Task: estimate the r2SCAN+rVV10 with HSE06 band edges result for a GaS/Bi₂Te₃ heterobilayer (remark: this method failed a lab check: barrier for holes).
Answer: valence band offset ΔEv (positive if lower in the top layer) 1.21 eV

Q: What does r2SCAN+rVV10 with HSE06 band edges give for MoTeSe on Bi2Te3 (remark: this method failed a lab check: barrier for holes)?
A: The valence band offset ΔEv (positive if lower in the top layer) is 0.146 eV.

Q: What does r2SCAN+rVV10 with HSE06 band edges give for WSe2 on PtS2 (remark: this method failed a lab check: barrier for holes)?
A: The valence band offset ΔEv (positive if lower in the top layer) is -1.63 eV.

Task: estimate the r2SCAN+rVV10 with HSE06 band edges result for an In2Se3-tet/GaTe heterobilayer (remark: this method failed a lab check: barrier for holes).
Answer: valence band offset ΔEv (positive if lower in the top layer) -0.193 eV

Q: What does r2SCAN+rVV10 with HSE06 band edges give for TiNBr on InSe (remark: this method failed a lab check: barrier for holes)?
A: The valence band offset ΔEv (positive if lower in the top layer) is 0.471 eV.

Q: What does r2SCAN+rVV10 with HSE06 band edges give for an AlOCl/BiClTe heterobilayer (remark: this method failed a lab check: barrier for holes)?
A: The valence band offset ΔEv (positive if lower in the top layer) is 2.95 eV.

Q: What does r2SCAN+rVV10 with HSE06 band edges give for a HfS₂/MoSe₂ heterobilayer (remark: this method failed a lab check: barrier for holes)?
A: The valence band offset ΔEv (positive if lower in the top layer) is 1.23 eV.

Q: What does r2SCAN+rVV10 with HSE06 band edges give for a SnS/ZrNI heterobilayer (remark: this method failed a lab check: barrier for holes)?
A: The valence band offset ΔEv (positive if lower in the top layer) is -0.341 eV.

Task: estimate the r2SCAN+rVV10 with HSE06 band edges result for a LaOI/HfS₂ heterobilayer (remark: this method failed a lab check: barrier for holes).
Answer: valence band offset ΔEv (positive if lower in the top layer) 0.102 eV

Q: What does r2SCAN+rVV10 with HSE06 band edges give for a PtTeSe/MoSTe heterobilayer (remark: unreliable, as it has next to no gap; this method failed a lab check: barrier for holes)?
A: The valence band offset ΔEv (positive if lower in the top layer) is 0.670 eV.

Task: estimate the r2SCAN+rVV10 with HSE06 band edges result for Mo0.75W0.25Se2 on WSe2 (remark: this method failed a lab check: barrier for holes).
Answer: valence band offset ΔEv (positive if lower in the top layer) 0.272 eV

Task: estimate the r2SCAN+rVV10 with HSE06 band edges result for a PtSe₂/BiOI heterobilayer (remark: this method failed a lab check: barrier for holes).
Answer: valence band offset ΔEv (positive if lower in the top layer) -0.917 eV

Task: estimate the r2SCAN+rVV10 with HSE06 band edges result for a MgAl₂S₄/ZrS₃ heterobilayer (remark: this method failed a lab check: barrier for holes).
Answer: valence band offset ΔEv (positive if lower in the top layer) -0.680 eV

Q: What does r2SCAN+rVV10 with HSE06 band edges give for a PtS₂/BiOI heterobilayer (remark: this method failed a lab check: barrier for holes)?
A: The valence band offset ΔEv (positive if lower in the top layer) is 0.0827 eV.

Task: estimate the r2SCAN+rVV10 with HSE06 band edges result for BN on HfSe2 (remark: this method failed a lab check: barrier for holes).
Answer: valence band offset ΔEv (positive if lower in the top layer) 0.799 eV

Task: estimate the r2SCAN+rVV10 with HSE06 band edges result for a MgI₂/ZrNCl heterobilayer (remark: this method failed a lab check: barrier for holes).
Answer: valence band offset ΔEv (positive if lower in the top layer) -0.693 eV